Zn substituting for Si at the Lomer dislocation in silicon (No. 227) (Burgers vector 1/2⟨110⟩, line along ⟨110⟩, glide plane (001), core structure: 5/7 ring, one defect per 15.4 Å of line) was studied in r2SCAN (remark: the crystal between the cell's cores is strongly sheared), where its nearest-neighbor distance of Zn in bulk, q = -1 equals 2.34 Å, its Lowdin charge of Zn, bulk defect in charge state -1 equals 1.25 e and its local magnetic moment of Zn in the bulk host, charge state -1 (Hirshfeld partitioning) equals 0.12 μ_B.